{"compound": "HfTiP", "space_group": "P31m", "system": "neutral vacancy on the P sublattice (next to 6 Hf and 3 Ti), 27-atom cell, μi = μi(pure element)", "method": "GGA-PBEsol", "defect formation energy [eV]": 4.75}
{"compound": "Mg2RuPt9", "space_group": "P4/mmm", "system": "neutral Pt vacancy (site 3 of 4), 24-atom cell, from the pure elements", "method": "GGA-PBEsol", "defect formation energy [eV]": 1.83}
{"compound": "InAl3As2P2", "space_group": "Pmm2", "method": "r2SCAN0", "theoretical band gap [eV]": 2.58}
{"compound": "LiNi2P2", "space_group": "I4/mmm", "system": "Li-site Mg, 1/5 substitution", "method": "WC", "remark": "doubtful: it includes the strain energy of another functional's geometry", "substitution energy [eV]": 0.08}